DFT results

Within r2SCAN+rVV10, the reaction N-H* + Zr(NEtMe)4 → N-Zr(NEtMe)3* + HNEtMe (first ligand exchange) on β-Si$_{3}$N$_{4}$(0001) surface with 6.0 NH$_{2}$/nm² and 6.0 NH/nm² (1.50 nm² surface cell) (remark: not checked against measurements; includes a rearrangement after desorption) is found to have a desorption energy of the gas-phase product of -0.05 eV.

Within HSE06-D3(BJ)//r2SCAN+rVV10, the etch step (*O)SiF3 + PF3(g) → *OPF2 + SiF4(g) (PF3 breaking the last Si-O back bond; once the site has reacted with 2 HF) on amorphous SiO2 with 4.1 OH per nm² (at the Si that starts bonded to F at 1.56, F at 1.57, F at 1.57 and O at 1.60 Å, whose 1.60 Å bond breaks, 1.45 nm² cell) (remark: not checked against measurements; a better way to the gas may need less; one patch of a glass that a learned potential made; one site of one small amorphous model; the surface is metastable, as it has a lower form) is found to have a desorption energy E$_{des}$ of the volatile product of 0.24 eV.

The etch step *MoO2F + *F → MoO2F2(g) (the Mo is an adatom, and takes F from the terrace) on Mo(110) with 3.6 F per nm² on its terrace (1.12 nm² cell) was studied in rev-vdW-DF2//r2SCAN+rVV10 (remark: not checked against measurements), where its desorption energy of the volatile product equals 3.82 eV and its energy cost of releasing the gaseous product from its lowest adsorbed form found equals 4.07 eV.

Within rev-vdW-DF2//r2SCAN+rVV10, the etch step *RhBr2 + *Br → RhBr3(g) (the Rh is an adatom, and takes Br from the terrace) on Rh(111) with its terrace covered by 1.0 Br per nm² (0.99 nm² surface cell) (remark: not checked against measurements; its electronic state is in doubt; r2SCAN+rVV10's magnetism here may be an artefact; the open-shell product is less sure; the product is barely a minimum) is found to have a desorption energy of the volatile product of 5.34 eV.